First-principles data

According to r2SCAN+rVV10, the reaction As-As + H2O → As-OH + H-As of one molecule with one As-As bond in a-As2Se3 (at one 2.57 Å bond picked as typical, with the attacked As bonded to 2 Se and 1 As, and the leaving As to 2 Se and 1 As at angles of 96° and 97° to the bond, before the molecule comes) (remark: a learned potential made the glass) has a Bader charge on the attacked As atom of 0.36 e and a Bader charge q(As) of the leaving atom of 0.33 e.